DFT results

Compound  System  Functional  Remark  Dissociation energy at 0 K [eV]
the gas-phase dissociation NbF5(NCMe)⁺ (rearranged) → NbF5 + MeCN⁺  NCMe: acetonitrile  ωB97M-V//ωB97X-D3(BJ)  not checked against measurements  1.06
gas-phase dissociation YEt2(OH)⁻ (rearranged) → YEt2 + OH⁻  -  ωB97M-V//ωB97X-D3(BJ)  not checked against measurements  4.22
gas-phase dissociation LaPhCl2⁻ (rearranged) → LaCl2⁻ + Ph  -  ωB97M-V//ωB97X-D3(BJ)  not checked against measurements  3.27
gas-phase dissociation TeMe(OtBu)⁻ → TeMe + OtBu⁻  -  ωB97M-V//ωB97X-D3(BJ)  not checked against measurements  0.92
gas-phase dissociation ScCp2H⁻ → ScCpH⁻ + Cp  -  ωB97M-V//ωB97X-D3(BJ)  not checked against measurements; a ground state's spin is unsure; spin-contaminated  4.41
the gas-phase dissociation LaCl2(OEt)⁺ → LaCl(OEt) + Cl⁺  -  ωB97M-V//ωB97X-D3(BJ)  not checked against measurements  9.18
the gas-phase dissociation Mo(NMe2)3⁺ → Mo(NMe2)2 + NMe2⁺ (rearranged)  -  ωB97M-V//ωB97X-D3(BJ)  not checked against measurements; a ground state's spin is unsure  3.14
the gas-phase dissociation Ti(C5Me5)H3⁺ (rearranged) → Ti(C5Me5)H2⁺ + H  -  ωB97M-V//ωB97X-D3(BJ)  not checked against measurements  1.88
gas-phase dissociation MoO2Cl2(thf)⁻ (in loosely held pieces) → MoO2Cl2⁻ + THF  thf: tetrahydrofuran  ωB97M-V//ωB97X-D3(BJ)  not checked against measurements  0.34
gas-phase dissociation PtF(acac)⁺ → Pt(acac) + F⁺  acac: acetylacetonato  ωB97M-V//ωB97X-D3(BJ)  not checked against measurements  13.37
gas-phase dissociation La(NH2)(OiPr)2⁺ → La(OiPr)2 + NH2⁺  -  ωB97M-V//ωB97X-D3(BJ)  not checked against measurements  7.61
Fe(CO)4(PF3)⁻(g) → Fe(CO)4⁻(g) + PF3(g)  -  ωB97M-V//ωB97X-D3(BJ)  not checked against measurements; the double hybrid and the other functionals disagree; the ion is at best metastable  0.24
reaction SbCl2(NiPr2)⁺(g) → SbCl(NiPr2)⁺(g) + Cl(g)  -  ωB97M-V//ωB97X-D3(BJ)  not checked against measurements; the ion is at best metastable  2.41
gas-phase dissociation Mo(CO)5(NMe3)⁻ (in loosely held pieces) → Mo(CO)5⁻ + NMe3  -  ωB97M-V//ωB97X-D3(BJ)  not checked against measurements  0.17
gas-phase dissociation MoCl4(NMe2)⁺ → MoCl4 + NMe2⁺ (rearranged)  -  ωB97M-V//ωB97X-D3(BJ)  not checked against measurements; the ion is at best metastable  -1.14
the gas-phase dissociation CrO2(OiPr)2⁻ → CrO2(OiPr) + OiPr⁻  -  ωB97M-V//ωB97X-D3(BJ)  not checked against measurements; the double hybrid and the other functionals disagree  4.02
gas-phase dissociation SbCl2(NEt2)⁻ → SbCl(NEt2) + Cl⁻  -  ωB97M-V//ωB97X-D3(BJ)  not checked against measurements  1.39
gas-phase dissociation GaMe2(NMe2)⁺ → GaMe2 + NMe2⁺ (rearranged)  -  ωB97M-V//ωB97X-D3(BJ)  not checked against measurements  1.74
gas-phase dissociation PtMe2(PMe3)⁺ → PtMe2⁺ + PMe3  -  ωB97M-V//ωB97X-D3(BJ)  not checked against measurements  2.92
the gas-phase dissociation IrCp(CO)(NCMe)⁺ (rearranged) → IrCp(NCMe) + CO⁺  NCMe: acetonitrile  ωB97M-V//ωB97X-D3(BJ)  not checked against measurements  9.68
gas-phase dissociation MnCp(CO)(PH3)⁺ → MnCp(PH3) + CO⁺  -  ωB97M-V//ωB97X-D3(BJ)  not checked against measurements; a ground state's spin is unsure  9.49
gas-phase dissociation TiEt4⁺ (rearranged) → TiEt3⁺ (rearranged) + C2H5  -  ωB97M-V//ωB97X-D3(BJ)  not checked against measurements  0.51
gas-phase dissociation SbH2(OSiMe3)⁺ (in loosely held pieces) → SbH(OSiMe3)⁺ + H  -  ωB97M-V//ωB97X-D3(BJ)  not checked against measurements  1.93
the gas-phase dissociation Co(CF3)(CO)4⁺ → Co(CF3)(CO)3⁺ + CO  -  ωB97M-V//ωB97X-D3(BJ)  not checked against measurements; far from the other functionals; the double hybrid and the other functionals disagree  0.91